Calculated properties

Rh2Sn on ZnO(000-1) | r²SCAN | areal energy density of the interface: 1.30 J/m^2
HfSi2 on Si(001), with segregated P | r²SCAN | areal energy density of the interface: 0.97 J/m^2
RhGa/α-Ga2O3(0001) interface | r²SCAN | areal energy density of the interface: 1.58 J/m^2
NiSi/Si(001) interface, with Sb segregation | r²SCAN | areal energy density of the interface: 1.39 J/m^2